DFT results

Formula	Symmetry	Case	Method	Remark	Result
interstitial H near the interface of Al2SiO5 on GaN(0001)	-	2.8 Å into the amorphous Al2SiO5 from interface 2, the N face, (000-1), of GaN against Al2SiO5, bonded to 1 O at charge +1, bonded to 1 Al at charge -1, Fermi level at the VBM of GaN, against H2 molecules	r2SCAN meta-GGA	one site in one model; not checked against measurements	E_f (q = 0) 2.26 eV
Al4Sb3As	P-43m	Ni on Al's site, an ordered alloy	r²SCAN+rVV10 with HSE06 band edges	not converged with the cell's size; spin-orbit coupling matters here, and is left out; less sure for a partly filled d or f shell; a charge may not be stable; this method missed its lab check	(+1/0) donor level above the valence band 0.00 eV; (+1/0) donor level below the conduction band 1.42 eV
interstitial F in amorphous In-Ga-Zn oxide (In:Ga:Zn = 1:1:2)	-	at a site where it rests at charge -1 as a fluoride ion, with F bonded to Zn at 1.95 Å, Ga at 2.00 Å, Zn at 2.47 Å, Fermi level at the conduction band minimum, against ½F2	DD-PBE0	a learned potential made the glass; not checked against measurements; one site in one model	E_f (q = -1) -3.37 eV
bare Ir(111)	-	band of the Mo-O stretch of O bonded to Ir and Mo (one mode per cell) at the reacting site after the step MoO2Cl2 → MoOCl2* + O*, 1.0 nm² cell	DFT (PBEsol)	not checked against measurements; the product may have lower forms	per-cell infrared absorption intensity for light polarized normal to the surface 0.8 km/mol
one Sc atom on free-standing monolayer 1H-MoTe2 with O in place of one Te of the upper face	-	at its deepest site	r²SCAN+rVV10	at its deepest site the atom has taken the place of one Mo, which it pushed off	shortest Sc–Te interatomic distance 2.76 angstrom
bare NiAl(110)	-	ordered monolayer of the thiol C6H6S (R-SH → RS* + ½ H2, R = phenyl), 4.33 molecules per nm², 2 per cell	optB88-vdW on rev-vdW-DF2 geometries	this kind of calculation missed its lab check; such changes were mostly too negative; noisy by about 0.05 eV	work function change upon coating -1.52 eV
3C-silicon carbide	F-43m	Al_Si-V_Si associate, at the lowest point of the migration energy curve	HSE06 hybrid DFT	the pair may not be bound; not checked against measurements	defect relaxation volume in charge state -1 at EF = E_VBM -5.9 Å3; ΔV_rel (q = -1, EF = EC) -5.5 Å3
amorphous HfF4	-	ligand transfer F* + TiCl4 → Cl* + TiFCl3, which hands Cl to a top Hf atom (originally bonded to 6 F), 1.39 nm² surface cell	RPBE//r²SCAN+rVV10	r2SCAN+rVV10 missed its lab check on barriers; a higher saddle may lie on the way; a lower path may exist; a more strongly bound state lies off this path; one site of one small amorphous model	largest cumulative energy rise from any state to a later one on the reaction and desorption pathway 0.54 eV